transition-state theory on optB88-vdW//r²SCAN+rVV10 gives bis(ethylcyclopentadienyl)ruthenium adsorbed on a full inhibitor layer of 1-hexene (bound by BuCHCH2 → C6H11* + ½ H2; 4.4 per nm²) on bare Ru(0001) slab (1.57 nm² surface unit cell) (remark: not checked against measurements; with estimated vibrations) a Arrhenius activation energy of molecular desorption (250 °C) of 0.83 eV, a log10 of the rate constant of molecular desorption in s⁻¹ (150 °C) of 8.4, a log10 of the rate constant of molecular desorption in s⁻¹ (250 °C) of 10.3 and a log10 of the rate constant of molecular desorption in s⁻¹ (350 °C) of 11.5.

r²SCAN+rVV10 gives Mo(CO)6 adsorbed on bare Ir(111) slab (1.02 nm² surface unit cell) a shortest distance from the molecule's O to the surface's Ir of 3.08 Å and a net Bader charge of the adsorbed molecule of -0.05 e.

HSE06-D3(BJ)//r²SCAN+rVV10 predicts that the reaction O-[C10H23Si]* + HfCl4 → O-HfCl3* + [C10H23Si]Cl at a full inhibitor layer of (dimethylamino)dimethyl(octyl)silane (bound by SiMe2(nOct)(NMe2) + H* → SiC10H23* + C2H7N; 2.8 per nm²) on OH-terminated amorphous SiO<sub>2</sub> (4.1 OH nm⁻²) (1.45 nm² surface unit cell) (remark: not checked against measurements; one patch of a glass that a learned potential made; the slab has a lower form) has a reaction energy (from the separated reactants to the adsorbed products) of 1.27 eV and a reaction energy (from the separated reactants to the separated products) of 0.79 eV.

transition-state theory on r²SCAN+rVV10 gives the reaction O-[C3H9Si]* + TiCl4 → O-TiCl3* + [C3H9Si]Cl at a full inhibitor layer of (dimethylamino)trimethylsilane (bound by SiMe3(NMe2) + H* → SiC3H9* + C2H7N; 3.4 per nm²), less one molecule per cell, on OH-terminated amorphous TiO<sub>2</sub> (4.1 OH nm⁻²) (supercell area 1.46 nm², p<sub>gas</sub> = 10 Pa) (remark: not checked against measurements; one patch of a glass that a learned potential made; with estimated vibrations) a log10 of the prefactor of the reaction from the adsorbed state in s⁻¹ (250 °C) of 13.1 and a log10 of the rate constant of the reaction from the adsorbed state in s⁻¹ (250 °C) of -0.2.

rev-vdW-DF2//r²SCAN+rVV10 predicts that the reaction O-[C3H9Si]* + MoO2Cl2 → O-MoO2Cl* + [C3H9Si]Cl at a full inhibitor layer of (dimethylamino)trimethylsilane (bound by SiMe3(NMe2) + H* → SiC3H9* + C2H7N; 3.1 per nm²) on (-111) facet of monoclinic HfO<sub>2</sub> bearing 2.3 terminal and 2.3 bridging hydroxyl (OH) groups per square nanometer (1.31 nm² surface unit cell) (remark: not checked against measurements; an unconfirmed saddle) has a transition-state energy (relative to the separated reactants) of 0.68 eV and an activation barrier (from the adsorbed state) of 0.96 eV.

transition-state theory on optB88-vdW//r²SCAN+rVV10 gives the reaction [C4H9S]* + Mo(cht)(CO)3 → [C4H9S]Mo(cht)(CO)2* + CO (Mo(cht)(CO)3 = tricarbonyl(cycloheptatriene)molybdenum) at a full inhibitor layer of butanethiol (bound by BuSH → C4H9S* + ½ H2; 6.1 per nm²) on bare W(110) (1.48 nm² cell, gas at 10 Pa) (remark: not checked against measurements; from a constrained structure, not a true saddle; its electronic state is in doubt; with estimated vibrations) a log10 of the rate constant of the reaction from the adsorbed state in s⁻¹ (250 °C) of -66.8.

transition-state theory on optB88-vdW//r²SCAN+rVV10 gives the reaction Mo(C6H6)2 → C12H11Mo* + H* (by C-H scission, on the surface's metal atoms) on bare cubic TaN(100), distorted (supercell area 1.54 nm², p<sub>gas</sub> = 10 Pa) (remark: r2SCAN+rVV10 missed its lab check on sticking probabilities; a lower, reacted state exists; a structure isn't fully relaxed; its electronic state is in doubt; the ideal slab's distortion is peculiar to this cell; the saddle may be that of another motion; with estimated vibrations) a log10 of the rate constant of the reaction from the adsorbed state in s⁻¹ (250 °C) of -3.6.

transition-state theory on rev-vdW-DF2//r²SCAN+rVV10 (no better than guessing on published processes) gives the initial uptake of (tert-butylimido)tris(dimethylamido)tantalum with no inhibitor on bare Cu(111) versus amorphous SiO2 with 4.1 OH per nm² (precursor at 10 Pa) (remark: this method missed its lab check on sticking probabilities; first steps on ideal surfaces, not a film's selectivity; one patch of a glass that a learned potential made; the limits are for a further step that takes 1 s or no time; the slab has a lower form; this approach missed its lab check on selectivity; uptake on Cu(111) may be too high) a lower limit of log10 of the uptake rate on Cu(111) over that on SiO2 (150 °C) of -2.6, a lower limit of log10 of the uptake rate on Cu(111) over that on SiO2 (250 °C) of -3.8, a upper limit of log10 of the uptake rate on Cu(111) over that on SiO2 (150 °C) of -1.0 and a upper limit of log10 of the uptake rate on Cu(111) over that on SiO2 (250 °C) of -2.5.

transition-state theory on optB88-vdW//r²SCAN+rVV10 gives the reaction Mo(CO)6 → Mo(CO)5* + CO* at a full inhibitor layer of octylphosphonic acid (bound by OctPO3H2 → PC8H18O3* + ½ H2; 5.0 per nm²), less one molecule per cell, on clean (100) surface of TiN (supercell area 1.78 nm², p<sub>gas</sub> = 10 Pa) (remark: not checked against measurements; a surface atom is drawn up, over an unknown barrier; from a constrained structure, not a true saddle; its electronic state is in doubt; the final products' energy is unknown; with estimated vibrations) a log10 of the net rate per site in s⁻¹, ignoring competing reactions (150 °C) of -76.9, a log10 of the net rate per site in s⁻¹, ignoring competing reactions (250 °C) of -62.6 and a log10 of the net rate per site in s⁻¹, ignoring competing reactions (350 °C) of -52.8.

transition-state theory on rev-vdW-DF2//r²SCAN+rVV10 predicts that bis(ethylcyclopentadienyl)ruthenium adsorbed on a full inhibitor layer of butanethiol (bound by BuSH → C4H9S* + ½ H2; 6.5 per nm²) on clean (110) surface of NiAl (supercell area 0.92 nm², p<sub>gas</sub> = 10 Pa) (remark: not checked against measurements; crowded by its periodic images; with estimated vibrations) has a log10 of the equilibrium fractional coverage by the intact molecule, ignoring reactions (250 °C) of -8.9.

transition-state theory on optB88-vdW//r²SCAN+rVV10 gives the reaction MoO2Cl2 → MoO2Cl* + Cl* on bare Rh(111) slab (supercell area 0.99 nm², p<sub>gas</sub> = 10 Pa) (remark: r2SCAN+rVV10 missed its lab check on sticking probabilities; an upper limit; its electronic state is in doubt; no saddle was found; r2SCAN+rVV10's magnetism here may be an artefact) a log10 of the net rate per site in s⁻¹, ignoring competing reactions (150 °C) of 4.3, a log10 of the net rate per site in s⁻¹, ignoring competing reactions (250 °C) of 4.2, a log10 of the net rate per site in s⁻¹, ignoring competing reactions (350 °C) of 4.2 and a log10 of the net rate per site in s⁻¹, ignoring competing reactions (450 °C) of 3.8.

transition-state theory on HSE06-D3(BJ)//r²SCAN+rVV10 gives the reaction Si-H* + Si3H8 → Si-SiH3* + SiH3(SiH3) on H-terminated Si(110) (one H per top-layer Si atom) (supercell area 1.25 nm², p<sub>gas</sub> = 10 Pa) (remark: r2SCAN+rVV10 missed its lab check on sticking probabilities) a Arrhenius activation energy of the reaction from the adsorbed state (250 °C) of 2.31 eV, a log10 of the rate constant of the reaction from the adsorbed state in s⁻¹ (250 °C) of -10.6, a log10 of the reverse rate constant in s⁻¹ (250 °C) of -11.2 and a log10 of the reaction probability per collision (250 °C) of -23.1.

RPBE//r²SCAN+rVV10 gives the reaction Mo(CO)6 → Mo(CO)5* + CO* on bare WC(0001), W-terminated (0.88 nm² surface unit cell) (remark: r2SCAN+rVV10 missed its lab check on barriers; a lower path may exist) an activation barrier (from the adsorbed state) of 2.58 eV and a transition-state energy (relative to the separated reactants) of 0.86 eV.

transition-state theory on r²SCAN+rVV10 gives the reaction C4H9S* → C4H9* + S* at a full inhibitor layer of butanethiol (bound by BuSH → C4H9S* + H*; 2.5 per nm²) on clean (100) surface of TiC (1.21 nm² surface unit cell) (remark: this method missed its lab check on layers' densities and losses; with estimated vibrations) a log10 of the prefactor of the forward reaction in s⁻¹ (250 °C) of 14.5 and a log10 of the rate constant of the forward reaction in s⁻¹ (250 °C) of 8.6.

transition-state theory on r²SCAN+rVV10 predicts that MoCl5 adsorbed on a full inhibitor layer of (dimethylamino)dimethyl(octyl)silane (bound by SiMe2(nOct)(NMe2) → SiC12H28N* + ½ H2; 2.6 per nm²) on bare Mo(110) slab (supercell area 1.54 nm², p<sub>gas</sub> = 10 Pa) (remark: not checked against measurements; each molecule is taken to wait as the bound ion; the adsorbed precursor is ionized, so this holds only at about one per cell; with estimated vibrations) has a log10 of the equilibrium fractional coverage by the intact molecule, ignoring reactions (400 °C) of 0.0.

r²SCAN+rVV10 predicts that the reaction C2H3O2* + H2 → AcOH + H* at a full inhibitor layer of acetic acid (bound by AcOH + OH* → C2H3O2* + H2O; 3.4 per nm²) on W native oxide, modeled as a-WO<sub>3</sub> with 4.1 OH/nm² (1.46 nm² surface unit cell) (remark: this method missed its lab check on layers' densities and losses; from a constrained structure, not a true saddle; one patch of a glass that a learned potential made; the reference surface relaxed to a lower form) has an activation barrier (from the adsorbed state) of 1.03 eV and a transition-state energy (relative to the separated reactants) of 0.92 eV.